Computed values

Within HSE06+D3(BJ)//r2SCAN+rVV10, the In_n cluster (n = 2) adsorbed on a 1T-phase SnS2 monolayer (lowest-energy structure found, unreacted with the surface) (remark: the same calculation in r2SCAN+rVV10 missed its lab check; the program warned about an electronic state) is found to have a binding energy per atom against isolated adatoms (positive if bound) of -0.12 eV, an energy to detach one atom as an isolated adatom of -0.24 eV and a binding energy per atom against free atoms (positive if bound) of 2.22 eV.
substitutional O at the C site near the interface between SiO2 and the polar faces of 4H-SiC (interface 2: SiO2 on the (000-1) C-polar face of 4H-SiC, site 3.6 Å into the 4H-SiC, 4 Si neighbours) was studied in DFT-HSE06 (remark: one site in one model), where its net spin moment (charge state +1) equals 1 μB, its length of the O atom's shortest bond, to Si (charge state +1) equals 1.829 Å, its intrinsic atomic orbital (IAO) charge of the O atom (charge state +1) equals -0.79 e and its largest Hirshfeld spin of one atom, on Si (charge state +1) equals 0.46 μB.
gaseous Au(NH3) (name: amminegold) was studied in binary-encounter-Bethe (BEB) theory on G0W0 levels//ωB97X-D3(BJ) (remark: not checked against measurements), where its electron-impact ionization rate coefficient (Maxwellian electrons, kT = 2 eV) equals 1.1e-15 m³/s, its electron-impact ionization rate coefficient (Maxwellian electrons, kT = 3 eV) equals 5.9e-15 m³/s, its electron-impact ionization rate coefficient (Maxwellian electrons, kT = 5 eV) equals 2.7e-14 m³/s and its electron-impact ionization rate coefficient (Maxwellian electrons, kT = 10 eV) equals 1e-13 m³/s.
Within HSE06 ΔSCF on r2SCAN geometries, an O atom (neighbours Zn at 1.96 Å (which has 5 O), Zn at 1.99 Å (3 O), Zn at 2.00 Å (3 O), Zn at 2.00 Å (4 O); 2.54 Å from the defect) at an O vacancy holding one H (charge -1; as H on metal; the missing O was bonded to 2 Ga and 1 Zn; nearest metals Ga at 1.5 Å, Ga at 1.7 Å, Zn at 2.1 Å, Zn at 3.2 Å and Zn at 3.4 Å) in In-Ga-Zn oxide (amorphous, 1:1:2 metal atomic ratio) (remark: not checked against measurements; a learned potential made the glass; metals trap two of the electrons, and in HSE06 such forms are almost never as stable as charge +1; without the cell's charged background, about 0.2 eV higher per unit of positive charge) is found to have a core-level O 1s binding-energy shift (relative to its element's mean in the defect-free film) of -0.82 eV.
A S dopant on a C site paired with a vanadium dopant on a Si site in 4H-silicon carbide [P6_3mc] (4H polytype, charge +3, on the C site with 4 Si at 1.89 Å and the Si site with 4 C at 1.88 to 1.89 Å, atom: C with 3 Si at 1.89 to 1.92 Å and 1 V at 1.90 Å, 1.9 Å from the defect) was studied in r2SCAN ΔSCF (remark: such values missed their lab check), where its core-level C 1s binding-energy shift (relative to the same site in the perfect crystal) equals 1.19 eV, its core-level C 1s binding-energy shift (relative to the mean over C's sites in the perfect crystal) equals 1.16 eV, its initial-state part of the C 1s shift (relative to the same site in the perfect crystal) equals 1.60 eV and its final-state (screening) part of the C 1s shift (relative to the same site in the perfect crystal) equals -0.41 eV.
Within DFT-PBEsol, migration of the Hf_Al–V_Al pair in θ-alumina [C2/m] (path: the lowest for long-range travel along one line, charge -2) (remark: not checked against measurements) is found to have a migration barrier of 2.24 eV.
Within DFT-PBEsol, iridium replacing tungsten at the pure edge (1/2)⟨111⟩ dislocation in cubic tungsten [Im-3m] (b = 1/2⟨111⟩, line direction ⟨112⟩, slip plane (110), defect spacing of 7.7 Å along the line) is found to have a distance of its best site from the core's centre of 0.7 Å.
Within r2SCAN+rVV10, layered hexagonal AlN co-doped with 12.5 cat% Zn and 12.5 cat% Sn, held flat (zero stress, one Al36Zn6Sn6N48 special quasirandom structure (SQS)) is found to have a mean Bader charge of Al of 2.52 e, a mean Bader charge of Sn of 2.17 e, a mean Bader charge of Zn of 1.15 e and a mean Bader charge of N of -2.30 e.
An O atom (bonded to 1 In and 2 Ga; 2.08 Å from the defect) at an O vacancy (charge +2; the missing O was bonded to 3 Ga; nearest metals Ga at 1.9 Å, Ga at 1.9 Å, Ga at 2.0 Å, Ga at 3.5 Å and Ga at 3.6 Å) in amorphous In-Ga-O with In:Ga = 1:5 was studied in DFT-r2SCAN (remark: not checked against measurements; a learned potential made the glass; without the cell's charged background, about 0.2 eV higher per unit of positive charge; with the core hole its sign may differ), where its initial-state O 1s binding-energy shift (relative to its element's mean in the defect-free film) equals -0.34 eV and its initial-state O 1s binding-energy shift (relative to the same atom without the defect) equals -0.22 eV.
Within B3LYP-D4/C-PCM, the fourth transition state in the aqueous cleavage of the Si-Si bond of SiF3-SiH3 (a cluster model of silicon) by NH2O⁻ (3 further explicit waters, etchant at 1 mol/L, associative path; at this point: Si-O forms) is found to have a Si-Si distance (bond to the leaving group) of 2.358 Å, a magnitude of the imaginary frequency of 101 cm-1, a Si-O distance (forming bond) of 2.434 Å and an angle between the forming bond and the bond to the leaving group of 78 degrees.
the reaction ZrCp2Cl2* + Al(N(CH3)2)2* → ZrCp2Cl* + Al(N(CH3)2)2Cl* on Al-terminated D023-ZrAl3(110) was studied in RPBE//rev-vdW-DF2, where its activation barrier from the separately adsorbed reactants equals 1.15 eV.
The band of the symmetric C-H stretch of CH3 bonded to C (2 modes per cell) at the reacting site after the step ZnEt* → Zn* + Et* (earlier: ZnEt2 dissociates at its bond to Et) on bare iridium (111) substrate (simulation cell of 1.0 nm²) was studied in r2SCAN+rVV10 (remark: noisy force constants; the product may have lower forms), where its Cartesian force constant between the bond's two atoms (along the bond) equals 28.2 eV/Å².